Computed values

Calculations on tetragonal Ga$_5$HfZr$_2$ in I4mm, tetragonal with vdW-DF3-opt1 yield a density of states within about 0.2 eV of the Fermi level of 0.445 states/eV per atom.